Calculated properties

| compound | symmetry | case | theory | remark | calculated bandgap energy [eV] |
|---|---|---|---|---|---|
| SnGa2In | P4/nmm | (100)-oriented surface, 9.8 Å thick film | HSE06 | - | 0.00 |
| Ru2LaSb2 | Fmmm | - | PBEsol | doubtful: it relaxed to a cell whose proportions differ from the given one's by over 8% | 0.00 |